Calculated properties

| crystal | system | functional | remark | result |
|---|---|---|---|---|
| amorphous indium gallium zinc oxide with an atomic ratio of In:Ga:Zn = 2:1:2 | O atom (bonded to 3 In and 1 Ga; 2.75 Å from the defect) at interstitial H (charge -1; as H on metal; nearest metals In at 1.8 Å, Zn at 1.9 Å, Ga at 2.7 Å, Zn at 2.8 Å and In at 3.6 Å) | r²SCAN | not checked against measurements; a learned potential made the glass; usually not the lowest form at this charge; includes a lasting rearrangement of the glass; without the cell's charged background, about 0.2 eV higher per unit of positive charge; with the core hole its sign may differ | initial-state O 1s core-level shift (CLS) from the mean O binding energy in the defect-free film 0.18 eV; initial-state chemical shift of the O 1s XPS binding energy from the same atom's defect-free value 0.12 eV |
| amorphous In-Zn oxide (In:Zn = 1:2) | O atom (bonded to 3 In and 1 Zn; 3.21 Å from the defect) at an O vacancy holding one H (charge +1; as H on metal; the missing O was bonded to 2 In and 2 Zn; nearest metals Zn at 1.9 Å, In at 2.3 Å, Zn at 2.6 Å, In at 2.7 Å and Zn at 3.1 Å) | r²SCAN | not checked against measurements; a learned potential made the glass; without the cell's charged background, about 0.2 eV higher per unit of positive charge; with the core hole its sign may differ | initial-state O 1s core-level shift (CLS) from the mean O binding energy in the defect-free film 0.10 eV; initial-state chemical shift of the O 1s XPS binding energy from the same atom's defect-free value 0.11 eV |
| amorphous indium gallium zinc oxide with an atomic ratio of In:Ga:Zn = 2:3:1 | O atom (neighbours Ga at 1.79 Å (which has 4 O), In at 2.01 Å (5 O), Zn at 2.03 Å (5 O); 2.15 Å from the defect) at an O vacancy holding one H (charge +1; as H on metal; the missing O was bonded to 2 In and 2 Ga; nearest metals In at 2.1 Å, Ga at 2.2 Å, Ga at 2.4 Å, In at 2.5 Å and Zn at 2.9 Å) | r²SCAN | not checked against measurements; a learned potential made the glass; without the cell's charged background, about 0.2 eV higher per unit of positive charge; with the core hole its sign may differ | initial-state O 1s core-level shift (CLS) from the mean O binding energy in the defect-free film -0.39 eV; initial-state chemical shift of the O 1s XPS binding energy from the same atom's defect-free value -0.35 eV |
| amorphous In-Ga-Zn oxide (In:Ga:Zn = 3:1:2) | O atom (bonded to 1 Ga and 2 Zn; 2.80 Å from the defect) at interstitial H (charge -1; as a hydroxyl; nearest metals Zn at 2.6 Å, In at 2.8 Å, Ga at 2.8 Å, In at 2.8 Å and Zn at 2.9 Å) | r²SCAN | not checked against measurements; a learned potential made the glass; it may ionize in a larger cell; metals trap two of the electrons, and in HSE06 such forms are almost never as stable as charge +1; without the cell's charged background, about 0.2 eV higher per unit of positive charge; with the core hole its sign may differ | initial-state O 1s core-level shift (CLS) from the mean O binding energy in the defect-free film -0.20 eV; initial-state chemical shift of the O 1s XPS binding energy from the same atom's defect-free value 0.06 eV |
| amorphous Ga-Zn-O with Ga:Zn = 5:1 | O atom (bonded to 3 Ga; 3.85 Å from the defect) at interstitial H (charge +1; as a hydroxyl; nearest metals Ga at 2.4 Å, Zn at 2.6 Å, Ga at 2.6 Å, Zn at 3.1 Å and Ga at 3.1 Å) | r²SCAN | not checked against measurements; a learned potential made the glass; includes a lasting rearrangement of the glass; without the cell's charged background, about 0.2 eV higher per unit of positive charge; with the core hole its sign may differ | initial-state O 1s core-level shift (CLS) from the mean O binding energy in the defect-free film 0.51 eV; initial-state chemical shift of the O 1s XPS binding energy from the same atom's defect-free value 0.16 eV |
| In2O3 (amorphous) | O atom (bonded to 3 In; 2.75 Å from the defect) at an O vacancy with one H 3.3 Å away (charge -1; as H on metal; the missing O was bonded to 3 In; the metals nearest to the vacant site are In at 1.4 Å, In at 1.9 Å, In at 2.3 Å, In at 3.1 Å and In at 3.8 Å) | r²SCAN | not checked against measurements; a learned potential made the glass; metals trap two of the electrons, and in HSE06 such forms are almost never as stable as charge +1; without the cell's charged background, about 0.2 eV higher per unit of positive charge; with the core hole its sign may differ | initial-state O 1s core-level shift (CLS) from the mean O binding energy in the defect-free film -0.09 eV; initial-state chemical shift of the O 1s XPS binding energy from the same atom's defect-free value 0.00 eV |
| amorphous Ga-Zn-O with Ga:Zn = 2:1 | O atom (bonded to 2 Ga and 1 Zn; 3.19 Å from the defect) at an O vacancy (charge +2; the missing O was bonded to 2 Ga and 1 Zn; nearest metals Ga at 2.0 Å, Ga at 2.3 Å, Zn at 2.5 Å, Ga at 3.1 Å and Ga at 3.4 Å) | r²SCAN | not checked against measurements; a learned potential made the glass; includes a lasting rearrangement of the glass; without the cell's charged background, about 0.2 eV higher per unit of positive charge; with the core hole its sign may differ | initial-state O 1s core-level shift (CLS) from the mean O binding energy in the defect-free film 0.21 eV; initial-state chemical shift of the O 1s XPS binding energy from the same atom's defect-free value -0.04 eV |
| amorphous In-Zn-O with In:Zn = 2:1 | O atom (bonded to 4 In; 3.06 Å from the defect) at interstitial H (charge -1; as a hydroxyl; nearest metals In at 2.4 Å, In at 2.7 Å, In at 2.7 Å, In at 3.3 Å and In at 3.4 Å) | r²SCAN | not checked against measurements; a learned potential made the glass; it may ionize in a larger cell; metals trap two of the electrons, and in HSE06 such forms are almost never as stable as charge +1; without the cell's charged background, about 0.2 eV higher per unit of positive charge; with the core hole its sign may differ | initial-state O 1s core-level shift (CLS) from the mean O binding energy in the defect-free film -0.07 eV; initial-state chemical shift of the O 1s XPS binding energy from the same atom's defect-free value -0.02 eV |
| melt-quenched amorphous InGaZnO4 (quench rate 3 K/ps) | O atom (bonded to 2 Ga and 1 Zn; 2.28 Å from the defect) at an O vacancy with one H 2.4 Å away (charge -1; as H on metal; the missing O was bonded to 2 Ga and 1 Zn; the metals nearest to the vacant site are Zn at 1.4 Å, Ga at 1.4 Å, Ga at 2.0 Å, Zn at 3.4 Å and Zn at 3.7 Å) | r²SCAN | not checked against measurements; a learned potential made the glass; it may ionize in a larger cell; metals trap two of the electrons, and in HSE06 such forms are almost never as stable as charge +1; without the cell's charged background, about 0.2 eV higher per unit of positive charge; with the core hole its sign may differ | initial-state O 1s core-level shift (CLS) from the mean O binding energy in the defect-free film -0.10 eV; initial-state chemical shift of the O 1s XPS binding energy from the same atom's defect-free value 0.48 eV |
| amorphous indium gallium zinc oxide with an atomic ratio of In:Ga:Zn = 1:2:1 | O atom (bonded to 1 In, 1 Ga and 2 Zn; 3.52 Å from the defect) at an O vacancy (charge 0; the missing O was bonded to 2 Ga and 2 Zn; nearest metals Ga at 1.3 Å, Zn at 1.8 Å, Zn at 2.0 Å, Ga at 2.4 Å and Ga at 3.2 Å) | r²SCAN | not checked against measurements; a learned potential made the glass; includes a lasting rearrangement of the glass; with the core hole its sign may differ | initial-state O 1s core-level shift (CLS) from the mean O binding energy in the defect-free film -0.20 eV; initial-state chemical shift of the O 1s XPS binding energy from the same atom's defect-free value -0.09 eV |
| amorphous Ga-Zn oxide (Ga:Zn = 1:1) | O atom (neighbours Ga at 1.84 Å (which has 4 O), Ga at 1.89 Å (4 O), Zn at 2.03 Å (4 O)), defect-free, quenched sample 8 | r²SCAN | not checked against measurements; a learned potential made the glass | initial-state O 1s core-level shift (CLS) from the mean O binding energy in the defect-free film 0.20 eV |
| amorphous indium gallium zinc oxide with an atomic ratio of In:Ga:Zn = 2:1:1 | O atom (bonded to 1 Ga and 2 Zn; 3.11 Å from the defect) at an O vacancy holding one H (charge -1; as H on metal; the missing O was bonded to 1 In, 1 Ga and 1 Zn; nearest metals Ga at 1.5 Å, In at 1.9 Å, Zn at 2.4 Å, Ga at 3.4 Å and Ga at 3.6 Å) | r²SCAN | not checked against measurements; a learned potential made the glass; it may ionize in a larger cell; metals trap two of the electrons, and in HSE06 such forms are almost never as stable as charge +1; without the cell's charged background, about 0.2 eV higher per unit of positive charge; with the core hole its sign may differ | initial-state O 1s core-level shift (CLS) from the mean O binding energy in the defect-free film -0.22 eV; initial-state chemical shift of the O 1s XPS binding energy from the same atom's defect-free value 0.11 eV |
| amorphous indium gallium zinc oxide with an atomic ratio of In:Ga:Zn = 3:2:1 | O atom (bonded to 2 Ga and 1 Zn; 2.99 Å from the defect) at interstitial H (charge -1; as H on metal; nearest metals Zn at 1.7 Å, Zn at 1.8 Å, Ga at 3.1 Å, Zn at 3.1 Å and Ga at 3.2 Å) | r²SCAN | not checked against measurements; a learned potential made the glass; usually not the lowest form at this charge; without the cell's charged background, about 0.2 eV higher per unit of positive charge; with the core hole its sign may differ | initial-state O 1s core-level shift (CLS) from the mean O binding energy in the defect-free film -0.29 eV; initial-state chemical shift of the O 1s XPS binding energy from the same atom's defect-free value -0.36 eV |
| amorphous In-Ga-O with In:Ga = 1:2 | O atom (of a hydroxyl; neighbours Ga at 1.98 Å (which has 5 O), In at 2.16 Å (6 O), In at 2.51 Å (7 O); H at 1.002 Å; 1.0 Å from the defect) at interstitial H (charge +1; as a hydroxyl; nearest metals Ga at 2.3 Å, Ga at 2.4 Å, In at 2.5 Å, Ga at 3.0 Å and In at 3.0 Å) | r²SCAN | not checked against measurements; a learned potential made the glass; without the cell's charged background, about 0.2 eV higher per unit of positive charge; with the core hole its sign may differ | initial-state O 1s core-level shift (CLS) from the mean O binding energy in the defect-free film 0.40 eV; initial-state chemical shift of the O 1s XPS binding energy from the same atom's defect-free value 1.20 eV |
| amorphous Ga-Zn-O with Ga:Zn = 1:5 | O atom (bonded to 1 Ga and 3 Zn; 3.54 Å from the defect) at interstitial H (charge +1; as a hydroxyl; nearest metals Zn at 2.4 Å, Zn at 2.5 Å, Zn at 2.6 Å, Zn at 2.8 Å and Zn at 2.8 Å) | r²SCAN | not checked against measurements; a learned potential made the glass; without the cell's charged background, about 0.2 eV higher per unit of positive charge; with the core hole its sign may differ | initial-state O 1s core-level shift (CLS) from the mean O binding energy in the defect-free film 0.39 eV; initial-state chemical shift of the O 1s XPS binding energy from the same atom's defect-free value 0.10 eV |
| amorphous In-Ga-Zn oxide (In:Ga:Zn = 1:4:1) | O atom (bonded to 3 Ga; 2.85 Å from the defect) at interstitial H (charge -1; as H on metal; nearest metals Ga at 1.6 Å, Ga at 2.1 Å, In at 3.1 Å, Ga at 3.3 Å and Ga at 3.4 Å) | r²SCAN | not checked against measurements; a learned potential made the glass; usually not the lowest form at this charge; includes a lasting rearrangement of the glass; without the cell's charged background, about 0.2 eV higher per unit of positive charge; with the core hole its sign may differ | initial-state O 1s core-level shift (CLS) from the mean O binding energy in the defect-free film 0.00 eV; initial-state chemical shift of the O 1s XPS binding energy from the same atom's defect-free value 0.01 eV |
| amorphous In-Zn-O with In:Zn = 5:1 | O atom (bonded to 2 In and 2 Zn; 2.65 Å from the defect) at two interstitial H from a split H2 (charge 0; as one H on metal and a hydroxyl; the metals nearest to either H are In at 1.8 Å, Zn at 2.3 Å, Zn at 2.4 Å, In at 2.8 Å and In at 2.8 Å) | r²SCAN | not checked against measurements; a learned potential made the glass; with the core hole its sign may differ | initial-state O 1s core-level shift (CLS) from the mean O binding energy in the defect-free film 0.37 eV; initial-state chemical shift of the O 1s XPS binding energy from the same atom's defect-free value -0.14 eV |
| amorphous indium gallium zinc oxide with an atomic ratio of In:Ga:Zn = 1:1:2 | O atom (bonded to 1 Ga and 3 Zn; 2.78 Å from the defect) at interstitial H (charge -1; as H on metal; nearest metals Zn at 1.8 Å, Zn at 1.8 Å, Zn at 2.5 Å, Zn at 2.7 Å and In at 3.0 Å) | r²SCAN | not checked against measurements; a learned potential made the glass; usually not the lowest form at this charge; without the cell's charged background, about 0.2 eV higher per unit of positive charge; with the core hole its sign may differ | initial-state O 1s core-level shift (CLS) from the mean O binding energy in the defect-free film 0.27 eV; initial-state chemical shift of the O 1s XPS binding energy from the same atom's defect-free value -0.18 eV |
| amorphous In-Ga-O with In:Ga = 3:1 | O atom (bonded to 3 In; 2.82 Å from the defect) at an O vacancy holding one H (charge +1; as H on metal; the missing O was bonded to 4 In; nearest metals In at 2.0 Å, In at 2.2 Å, In at 2.4 Å, In at 2.6 Å and In at 3.3 Å) | r²SCAN | not checked against measurements; a learned potential made the glass; without the cell's charged background, about 0.2 eV higher per unit of positive charge; with the core hole its sign may differ | initial-state O 1s core-level shift (CLS) from the mean O binding energy in the defect-free film 0.50 eV; initial-state chemical shift of the O 1s XPS binding energy from the same atom's defect-free value 0.29 eV |
| amorphous In-Ga oxide (In:Ga = 1:5) | O atom (bonded to 1 In and 2 Ga; 3.50 Å from the defect) at interstitial H (charge -1; as a hydroxyl; nearest metals Ga at 2.2 Å, Ga at 2.4 Å, In at 2.7 Å, In at 3.0 Å and Ga at 3.2 Å) | r²SCAN | not checked against measurements; a learned potential made the glass; metals trap two of the electrons, and in HSE06 such forms are almost never as stable as charge +1; includes a lasting rearrangement of the glass; without the cell's charged background, about 0.2 eV higher per unit of positive charge; with the core hole its sign may differ | initial-state O 1s core-level shift (CLS) from the mean O binding energy in the defect-free film 0.07 eV; initial-state chemical shift of the O 1s XPS binding energy from the same atom's defect-free value -0.09 eV |
| amorphous indium gallium zinc oxide with an atomic ratio of In:Ga:Zn = 5:1:6 | O atom (bonded to 2 In and 2 Zn; 3.48 Å from the defect) at interstitial H (charge -1; as a hydroxyl; nearest metals Zn at 2.4 Å, Zn at 2.4 Å, Zn at 2.4 Å, Ga at 2.6 Å and In at 2.7 Å) | r²SCAN | not checked against measurements; a learned potential made the glass; it may ionize in a larger cell; metals trap two of the electrons, and in HSE06 such forms are almost never as stable as charge +1; includes a lasting rearrangement of the glass; without the cell's charged background, about 0.2 eV higher per unit of positive charge; with the core hole its sign may differ | initial-state O 1s core-level shift (CLS) from the mean O binding energy in the defect-free film 0.23 eV; initial-state chemical shift of the O 1s XPS binding energy from the same atom's defect-free value 0.08 eV |
| amorphous In-Ga-O with In:Ga = 1:1 | O atom (neighbours Ga at 1.81 Å (which has 4 O), Ga at 1.92 Å (5 O), In at 2.22 Å (5 O); 3.31 Å from the defect) at an O vacancy holding one H (charge -1; as H on metal; the missing O was bonded to 3 In and 1 Ga; nearest metals Ga at 1.5 Å, In at 2.4 Å, In at 2.4 Å, In at 2.5 Å and Ga at 3.6 Å) | r²SCAN | not checked against measurements; a learned potential made the glass; it may ionize in a larger cell; metals trap two of the electrons, and in HSE06 such forms are almost never as stable as charge +1; without the cell's charged background, about 0.2 eV higher per unit of positive charge; with the core hole its sign may differ | initial-state O 1s core-level shift (CLS) from the mean O binding energy in the defect-free film -0.74 eV; initial-state chemical shift of the O 1s XPS binding energy from the same atom's defect-free value -1.18 eV |
| amorphous indium gallium zinc oxide with an atomic ratio of In:Ga:Zn = 3:1:1 | O atom (bonded to 4 In; 2.90 Å from the defect) at an O vacancy (charge +2; the missing O was bonded to 2 In and 1 Ga; nearest metals Ga at 2.1 Å, In at 2.2 Å, In at 2.3 Å, In at 3.1 Å and Zn at 3.4 Å) | r²SCAN | not checked against measurements; a learned potential made the glass; without the cell's charged background, about 0.2 eV higher per unit of positive charge; with the core hole its sign may differ | initial-state O 1s core-level shift (CLS) from the mean O binding energy in the defect-free film 0.42 eV; initial-state chemical shift of the O 1s XPS binding energy from the same atom's defect-free value 0.14 eV |
| amorphous In-Zn-O with In:Zn = 1:1 | O atom (bonded to 1 In and 2 Zn; 2.96 Å from the defect) at interstitial H (charge +1; as a hydroxyl; nearest metals Zn at 2.5 Å, Zn at 2.6 Å, Zn at 2.6 Å, In at 2.6 Å and In at 2.8 Å) | r²SCAN | not checked against measurements; a learned potential made the glass; without the cell's charged background, about 0.2 eV higher per unit of positive charge; with the core hole its sign may differ | initial-state O 1s core-level shift (CLS) from the mean O binding energy in the defect-free film -0.36 eV; initial-state chemical shift of the O 1s XPS binding energy from the same atom's defect-free value 0.04 eV |
| amorphous Ga-Zn-O with Ga:Zn = 1:2 | O atom (bonded to 1 Ga and 2 Zn; 3.68 Å from the defect) at an O vacancy (charge 0; the missing O was bonded to 1 Ga and 3 Zn; nearest metals Zn at 1.4 Å, Ga at 1.7 Å, Zn at 2.5 Å, Zn at 2.7 Å and Zn at 2.8 Å) | r²SCAN | not checked against measurements; a learned potential made the glass; with the core hole its sign may differ | initial-state O 1s core-level shift (CLS) from the mean O binding energy in the defect-free film 0.03 eV; initial-state chemical shift of the O 1s XPS binding energy from the same atom's defect-free value 0.00 eV |
| amorphous indium gallium zinc oxide with an atomic ratio of In:Ga:Zn = 1:3:6 | O atom (bonded to 4 Zn; 2.71 Å from the defect) at an O vacancy holding one H (charge +1; as H on metal; the missing O was bonded to 1 Ga and 3 Zn; nearest metals Zn at 1.8 Å, Zn at 1.8 Å, Zn at 2.7 Å, Zn at 2.9 Å and Ga at 2.9 Å) | r²SCAN | not checked against measurements; a learned potential made the glass; includes a lasting rearrangement of the glass; without the cell's charged background, about 0.2 eV higher per unit of positive charge; with the core hole its sign may differ | initial-state O 1s core-level shift (CLS) from the mean O binding energy in the defect-free film -0.17 eV; initial-state chemical shift of the O 1s XPS binding energy from the same atom's defect-free value 0.01 eV |
| amorphous In-Zn-O with In:Zn = 1:3 | O atom (bonded to 3 In and 1 Zn; 3.30 Å from the defect) at an O vacancy (charge +2; the missing O was bonded to 2 In and 2 Zn; nearest metals In at 2.4 Å, In at 2.5 Å, Zn at 2.5 Å, Zn at 2.9 Å and Zn at 2.9 Å) | r²SCAN | not checked against measurements; a learned potential made the glass; without the cell's charged background, about 0.2 eV higher per unit of positive charge; with the core hole its sign may differ | initial-state O 1s core-level shift (CLS) from the mean O binding energy in the defect-free film 0.10 eV; initial-state chemical shift of the O 1s XPS binding energy from the same atom's defect-free value 0.04 eV |
| amorphous indium gallium zinc oxide with an atomic ratio of In:Ga:Zn = 2:1:3 | O atom (bonded to 3 In and 1 Zn; 2.98 Å from the defect) at an O vacancy holding one H (charge -1; as H on metal; the missing O was bonded to 3 In and 1 Zn; nearest metals In at 2.0 Å, Zn at 2.4 Å, In at 2.4 Å, In at 2.5 Å and Zn at 2.9 Å) | r²SCAN | not checked against measurements; a learned potential made the glass; metals trap two of the electrons, and in HSE06 such forms are almost never as stable as charge +1; includes a lasting rearrangement of the glass; without the cell's charged background, about 0.2 eV higher per unit of positive charge; with the core hole its sign may differ | initial-state O 1s core-level shift (CLS) from the mean O binding energy in the defect-free film 0.55 eV; initial-state chemical shift of the O 1s XPS binding energy from the same atom's defect-free value 0.26 eV |
| amorphous indium gallium zinc oxide with an atomic ratio of In:Ga:Zn = 4:1:1 | O atom (bonded to 5 In; 2.71 Å from the defect) at interstitial H (charge -1; as H on metal; nearest metals Ga at 1.6 Å, In at 2.0 Å, In at 3.1 Å, In at 3.3 Å and In at 3.4 Å) | r²SCAN | not checked against measurements; a learned potential made the glass; usually not the lowest form at this charge; includes a lasting rearrangement of the glass; without the cell's charged background, about 0.2 eV higher per unit of positive charge; with the core hole its sign may differ | initial-state O 1s core-level shift (CLS) from the mean O binding energy in the defect-free film 0.25 eV; initial-state chemical shift of the O 1s XPS binding energy from the same atom's defect-free value 0.11 eV |